{"compound": "NiGaAlO4", "space_group": "Imma", "system": "neutral O vacancy (next to 1 Al, 1 Ga and 2 Ni), 28-atom cell", "method": "GW (G0W0 from r²SCAN)", "remark": "not the ground state", "theoretical largest eigenvalue gap in the neighborhood of the Fermi level [eV]": 2.875, "theoretical energy separation between the highest filled and lowest empty states [eV]": 2.875}
{"compound": "SrZrP2O8", "space_group": "P-1", "system": "Se_O defect (site 7 of 8), site fraction 1/32", "method": "HSE06", "theoretical largest eigenvalue gap in the neighborhood of the Fermi level [eV]": 4.463, "theoretical energy separation between the highest filled and lowest empty states [eV]": 4.463}
{"compound": "benitoite-type BaSi4O9", "method": "r²SCAN+D3(BJ)", "theoretical largest eigenvalue gap in the neighborhood of the Fermi level [eV]": 5.090, "theoretical energy separation between the highest filled and lowest empty states [eV]": 5.090}
{"compound": "Tl2ZrBr6", "space_group": "R-3", "method": "HSE06", "theoretical largest eigenvalue gap in the neighborhood of the Fermi level [eV]": 3.560, "theoretical energy separation between the highest filled and lowest empty states [eV]": 3.560}
{"compound": "AgNCO", "space_group": "R-3", "method": "r²SCAN50", "theoretical largest eigenvalue gap in the neighborhood of the Fermi level [eV]": 7.500, "theoretical energy separation between the highest filled and lowest empty states [eV]": 7.500}
{"compound": "orthorhombic Cu2MnGeS4", "system": "V_Ge^{×} defect, 32-site supercell", "method": "r²SCAN+rVV10", "theoretical largest eigenvalue gap in the neighborhood of the Fermi level [eV]": 0.385, "theoretical energy separation between the highest filled and lowest empty states [eV]": 0.000, "experiment": "undoped Cu2MnGeS4 (Pmn21): band gap 1.9 eV"}
{"compound": "In2GaAl3P6", "space_group": "Pm", "system": "In_i^{×} defect, 24-site supercell", "method": "HSE06", "theoretical largest eigenvalue gap in the neighborhood of the Fermi level [eV]": 0.739, "theoretical energy separation between the highest filled and lowest empty states [eV]": 0.000}
{"compound": "InAl3As2Sb2", "space_group": "Cmm2", "method": "MGGAC", "theoretical largest eigenvalue gap in the neighborhood of the Fermi level [eV]": 1.475, "theoretical energy separation between the highest filled and lowest empty states [eV]": 1.475}